Computed values

| formula | space group | method | remark | energy of mixing from NaRhSe2 and NaInSe2 in the R-3m structure [meV/atom] |
|---|---|---|---|---|
| In3 Na4 Rh1 Se8 | R-3m, rhombohedral | rev-vdW-DF2 | doubtful: it includes the strain energy of another functional's geometry | 9.089 |